Simulation summary

- isolated Cu⁰–Ag⁰ atom pair, spin-polarized (unrestricted), lowest state found: scalar-relativistic r2SCAN net number of unpaired spins at a separation of 1.4 Å 0.00, net number of unpaired spins at a separation of 1.5 Å 0.00, net number of unpaired spins at a separation of 1.6 Å 0.00, net number of unpaired spins at a separation of 1.8 Å 0.00, net number of unpaired spins at a separation of 2 Å 0.00, net number of unpaired spins at a separation of 2.2 Å 0.00
- isolated Sr⁰–Ba⁰ atom pair, spin-polarized (unrestricted), lowest state found: scalar-relativistic PBE0 (remark: unlike r2SCAN's) net number of unpaired spins at a separation of 0.6 Å 2, net number of unpaired spins at a separation of 1.3 Å 4, net number of unpaired spins at a separation of 1.5 Å 2, net number of unpaired spins at a separation of 1.6 Å 2, net number of unpaired spins at a separation of 3.5 Å 0.00
- an isolated pair of neutral Be and In atoms, lowest electronic state found, spin-unrestricted: scalar-relativistic CCSD(T) (remark: unlike r2SCAN's) net number of unpaired spins at a separation of 1.8 Å 1
- isolated Sc⁰–W⁰ atom pair, spin-polarized (unrestricted), lowest state found: scalar-relativistic CCSD(T) (remark: unlike r2SCAN's) net number of unpaired spins at a separation of 1.6 Å 3
- isolated P⁰–Rb⁰ atom pair, spin-polarized (unrestricted), lowest state found: scalar-relativistic Hartree-Fock (remark: unlike r2SCAN's) net number of unpaired spins at a separation of 0.9 Å 4
- an isolated pair of neutral C and Mg atoms, lowest electronic state found, spin-unrestricted: scalar-relativistic r2SCAN net number of unpaired spins at a separation of 1.3 Å 2
- isolated Y⁰–Sb⁰ atom pair, spin-polarized (unrestricted), lowest state found: scalar-relativistic LDA (remark: unlike r2SCAN's) net number of unpaired spins at a separation of 0.35 Å 2, net number of unpaired spins at a separation of 0.4 Å 2, net number of unpaired spins at a separation of 0.45 Å 2, net number of unpaired spins at a separation of 1.6 Å 0.00
- isolated In⁰–Lu⁰ atom pair, spin-polarized (unrestricted), lowest state found: scalar-relativistic LDA (remark: unlike r2SCAN's) net number of unpaired spins at a separation of 1.4 Å 2
- an isolated pair of neutral Se and Y atoms, lowest electronic state found, spin-unrestricted: scalar-relativistic ωB97M-V (remark: unlike r2SCAN's) net number of unpaired spins at a separation of 1 Å 1, net number of unpaired spins at a separation of 1.3 Å 1, net number of unpaired spins at a separation of 1.4 Å 1, net number of unpaired spins at a separation of 1.5 Å 1
- isolated C⁰–Cl⁰ atom pair, spin-polarized (unrestricted), lowest state found: scalar-relativistic LDA (remark: unlike r2SCAN's) net number of unpaired spins at a separation of 0.2 Å 1
- isolated B⁰–Xe⁰ atom pair, spin-polarized (unrestricted), lowest state found: scalar-relativistic CCSD(T) (remark: unlike r2SCAN's) net number of unpaired spins at a separation of 1.2 Å 1, net number of unpaired spins at a separation of 1.3 Å 1, net number of unpaired spins at a separation of 1.4 Å 1, net number of unpaired spins at a separation of 1.5 Å 1, net number of unpaired spins at a separation of 1.6 Å 1
- an isolated pair of neutral Te and I atoms, lowest electronic state found, spin-unrestricted: scalar-relativistic r2SCAN net number of unpaired spins at a separation of 0.8 Å 3, net number of unpaired spins at a separation of 1 Å 1, net number of unpaired spins at a separation of 1.1 Å 1, net number of unpaired spins at a separation of 1.2 Å 1, net number of unpaired spins at a separation of 1.3 Å 1, net number of unpaired spins at a separation of 1.4 Å 1